Q: What does HSE06 give for GeHf3O16Ti4 (space group P2/c)?
A: The calculated direct band gap is 4.66 eV.